DFT results

gas-phase dissociative electron attachment e⁻ + SiHEt2 → SiHEt⁻ + C2H5; CCSD(T)//ωB97X-D3(BJ) (remark: not checked against measurements); thermochemical threshold energy at 0 K 1.75 eV